Simulation summary

## gas-phase ligand exchange Ir(acac)(CO)2 + AlCl3 → IrCl(CO)2 + Al(acac)Cl2, acac: acetylacetonate
ωB97X-D3(BJ) results
Ir-O distance (reacting bond in the first reactant): 2.04 Å
Ir-O Mayer bond order (reacting bond in the first reactant): 0.94
Hirshfeld charge on the Ir in the first reactant: 0.09 e
Al-Cl distance (reacting bond in the second reactant): 2.07 Å
Al-Cl Mayer bond order (reacting bond in the second reactant): 1.27
Hirshfeld charge on the Al in the second reactant: 0.54 e

## gaseous IrO, name: iridium monoxide
ωB97X-D3(BJ) results
remark: a ground state's spin is unsure
Ir-O distance: 1.689 Å

## gas-phase protolysis Ir(acac)(cod) + CH3OH → Ir(CH3O)(cod) + Hacac, Hacac: acetylacetone (enol), acac: acetylacetonate, cod: 1,5-cyclooctadiene
ωB97X-D3(BJ) results
Ir-O distance (reacting bond in the first reactant): 2.06 Å
Ir-O Mayer bond order (reacting bond in the first reactant): 0.87
Hirshfeld charge on the Ir in the first reactant: 0.20 e
H-O distance (reacting bond in the second reactant): 0.96 Å
H-O Mayer bond order (reacting bond in the second reactant): 0.98

## gaseous Ir(O)H2, name: dihydridooxoiridium
ωB97X-D3(BJ) results
Ir-O distance: 1.681 Å
Ir-H distance (center to ligand): 1.574 Å
H-Ir-H angle: 104 degrees
H-Ir-O angle: 115 degrees

## gaseous IrOBr2⁻, triplet, anion of: dibromooxoiridium
ωB97X-D3(BJ) results
Ir-O distance: 1.714 Å
Ir-Br distance (center to ligand): 2.435 Å
Br-Ir-Br angle: 150 degrees
Br-Ir-O angle: 105 degrees

## gaseous Ir(acac)(chd), acac: acetylacetonato, chd: 1,3-cyclohexadiene
PBE0-D3(BJ) results
Ir-O distance (centre to ligand): 2.030 Å
shortest Ir-C distance (centre to ligand): 2.069 Å
longest Ir-C distance (centre to ligand): 2.103 Å
intrinsic atomic orbital charge on the central Ir: 0.69 e
Bader charge on the central Ir: 0.77 e

## the reactant complex of the gas-phase protolysis Ir(acac)(cod) + N2H4 → Ir(NH2NH)(cod) + Hacac, singlet; Hacac: acetylacetone (enol), acac: acetylacetonate, cod: 1,5-cyclooctadiene
ωB97X-D3(BJ) results
Ir-O distance (bond that the reaction breaks): 2.07 Å
Ir-O Mayer bond order (bond that the reaction breaks): 0.68
H-N distance (bond that the reaction breaks): 1.02 Å
H-N Mayer bond order (bond that the reaction breaks): 0.98
Ir-N distance (bond that the reaction forms): 2.31 Å
Ir-N Mayer bond order (bond that the reaction forms): 0.35

## gas-phase protolysis Ir(EtCp)(cod) + HCOOH → Ir(HCOO)(cod) + EtCpH, EtCpH: 1-ethylcyclopentadiene, cod: 1,5-cyclooctadiene
ωB97X-D3(BJ) results
Ir-O distance (new bond in the first product): 2.15 Å
Ir-O Mayer bond order (new bond in the first product): 0.79
Hirshfeld charge on the Ir in the first product: 0.23 e
H-C distance (new bond in the second product): 1.11 Å
H-C Mayer bond order (new bond in the second product): 0.92

## gaseous Ir(O)H⁻, doublet, anion of: hydridooxoiridium
ωB97X-D3(BJ) results
Ir-O distance: 1.717 Å
Ir-H distance: 1.607 Å
H-Ir-O angle: 124 degrees

## product complex of the gas-phase protolysis Ir(acac)(cod) + CH3OH → Ir(CH3O)(cod) + Hacac, singlet; Hacac: acetylacetone (enol), acac: acetylacetonate, cod: 1,5-cyclooctadiene
ωB97X-D3(BJ) results
Ir-O distance (bond that the reaction breaks): 2.14 Å
Ir-O Mayer bond order (bond that the reaction breaks): 0.24
H-O distance (bond that the reaction breaks): 4.12 Å
H-O Mayer bond order (bond that the reaction breaks): 0.00
Ir-O distance (bond that the reaction forms): 2.00 Å
Ir-O Mayer bond order (bond that the reaction forms): 0.66

## gas-phase protolysis Ir(acac)(CO)2 + HN(CH3)2 → Ir(N(CH3)2)(CO)2 + Hacac, Hacac: acetylacetone (enol), acac: acetylacetonate
ωB97X-D3(BJ) results
Ir-O distance (reacting bond in the first reactant): 2.04 Å
Ir-O Mayer bond order (reacting bond in the first reactant): 0.94
Hirshfeld charge on the Ir in the first reactant: 0.09 e
H-N distance (reacting bond in the second reactant): 1.01 Å
H-N Mayer bond order (reacting bond in the second reactant): 0.98

## reactant complex of the gas-phase ligand exchange Ir(acac)(CO)2 + BCl3 → IrCl(CO)2 + BCl2OC(CH3)(CHC(CH3)(O)), singlet; acac: acetylacetonate
ωB97X-D3(BJ) results
Ir-O distance (bond that the reaction breaks): 2.09 Å
Ir-O Mayer bond order (bond that the reaction breaks): 0.59
B-Cl distance (bond that the reaction breaks): 1.84 Å
B-Cl Mayer bond order (bond that the reaction breaks): 1.11
Ir-Cl distance (bond that the reaction forms): 3.11 Å
Ir-Cl Mayer bond order (bond that the reaction forms): 0.12

## gaseous IrOBr4⁻, triplet, anion of: tetrabromooxoiridium
ωB97X-D3(BJ) results
Ir-O distance: 1.722 Å
Ir-Br distance (center to ligand): 2.447 Å
smallest Br-Ir-Br angle: 88 degrees
largest Br-Ir-Br angle: 161 degrees
Br-Ir-O angle: 99 degrees

## an intermediate of the gas-phase ligand exchange Ir(acac)(CO)2 + SiH(CH3)3 → IrH(CO)2 + Si(CH3)3(OC(CH3)(CHC(CH3)(O))), singlet, whose only reacting bonds are the old Ir-O and the new Ir-H; acac: acetylacetonate
ωB97X-D3(BJ) results
Ir-O distance (bond that the reaction breaks): 2.07 Å
Ir-O Mayer bond order (bond that the reaction breaks): 0.69
Si-H distance (bond that the reaction breaks): 2.70 Å
Si-H Mayer bond order (bond that the reaction breaks): 0.06
Ir-H distance (bond that the reaction forms): 1.61 Å
Ir-H Mayer bond order (bond that the reaction forms): 0.83

## gaseous Ir(OAc)2, name: bis(acetato)iridium
ωB97X-D3(BJ) results
Ir-O distance (center to ligand): 2.051 Å
smallest O-Ir-O angle: 63 degrees
largest O-Ir-O angle: 180 degrees